DFT results

| crystal | case | functional | remark | lower limit of log10 of the uptake rate on W(110) over that on Si3N4 (350 °C) | upper limit of log10 of the uptake rate on W(110) over that on Si3N4 (350 °C) |
|---|---|---|---|---|---|
| bare W(110) versus amorphous Si3N4 with 4.3 NH2 and 4.3 NH per nm² | initial uptake of trichloro(cyclopentadienyl)hafnium after the inhibitor acetylacetone (enol) (100 Pa; a layer with a one-molecule gap in each cell wherever it stays), precursor pressure at the surface 10 Pa | transition-state theory on rev-vdW-DF2//r2SCAN+rVV10 (no better than guessing on published processes) | this method missed its lab check on sticking probabilities; first steps on ideal surfaces, not a film's selectivity; one patch of a glass that a learned potential made; the limits are for a further step that takes 1 s or no time; the slab has a lower form; this approach missed its lab check on selectivity; uptake on W(110) may be too high | 0.5 | 3.7 |